Simulation summary

| Compound | Symmetry | System | Theory | E_f [eV/atom] | experiment |
|---|---|---|---|---|---|
| Cs2TcI4Cl2 | I4/mmm | - | r2SCAN+rVV10 | -1.24 | - |
| 2H-WS2 | P63/mmc | no spin | r2SCAN+rVV10 | -0.91 | WS2 (P63/mmc): formation enthalpy = -62 kcal/mol, or -0.896 eV/atom (298 K) |